DD-RSH-CAM run on fluorite calcium fluoride, Ga(Ca) defect (remark: this charge state isn't settled) finished: shortest Ga–F separation, defect charge -5 = 2.52 angstrom, gallium displacement from the lattice site in the -5 charge state = 0.89 angstrom